Calculated properties

HfNbTi<sub>3</sub>C<sub>5</sub> (R3m), W<sub>Ti</sub> center (site 3 of 3), substitution level 1/12 by r2SCAN → lattice constant a 3.134 Å, length of lattice vector c 38.23 Å, average distance from the dopant site to its 6 nearest neighbors 2.179 Å, change in average atomic volume -0.062 %
CoPt<sub>3</sub> (Pm-3m), Mn<sub>Pt</sub> center, substitution level 1/24 by PBEsol → lattice constant a 3.823 Å, average distance from the dopant site to its 12 nearest neighbors 2.678 Å, change in average atomic volume -0.574 %
MgCu6O8 (Fm-3m) by r2SCAN → lattice constant a 8.991 Å
La<sub>2</sub>Ag<sub>3</sub>GaAl<sub>4</sub> (P-4m2) by r2SCAN → lattice constant a 4.431 Å, length of lattice vector c 10.75 Å
TbNiBC (P4/nmm), Fe<sub>Ni</sub> center, substitution level 1/8 by PBEsol → lattice constant a 3.507 Å, length of lattice vector c 7.470 Å, average distance from the dopant site to its 4 nearest neighbors 2.017 Å, change in average atomic volume -0.144 %
Ti2ZnGa (P4/mmm) by r2SCAN → lattice constant a 4.002 Å, length of lattice vector c 3.822 Å
KPO<sub>2</sub>H<sub>2</sub> (C2/c), Ge<sub>P</sub> center, substitution level 1/4 by HSE06 → lattice constant a 7.436 Å, unit-cell edge length b 7.540 Å, length of lattice vector c 7.276 Å, average distance from the dopant site to its 4 nearest neighbors 1.640 Å, change in average atomic volume 1.913 %
Ca2IrNiO6 (C2/m), Pd substituting for Ir, 1 in 4 by r2SCAN → lattice constant a 9.380 Å, unit-cell edge length b 5.375 Å, length of lattice vector c 5.459 Å, average distance from the dopant site to its 6 nearest neighbors 2.016 Å, change in average atomic volume -0.976 %